Task: estimate the r2SCAN result for an O atom (bonded to 2 Ga and 1 Zn; 3.91 Å from the defect) at interstitial H (charge -1; as a hydroxyl; nearest metals Ga at 2.4 Å, Ga at 2.5 Å, Zn at 2.5 Å, Zn at 3.2 Å and In at 3.4 Å) in amorphous InGaZnO4 of low density (4.75 g/cm³) (remark: such values missed their lab check; a learned potential made the glass; metals trap two of the electrons, and in HSE06 such forms are almost never as stable as charge +1; includes a lasting rearrangement of the glass).
Answer: ¹⁷O C_Q 3.92 MHz and EFG tensor asymmetry 0.70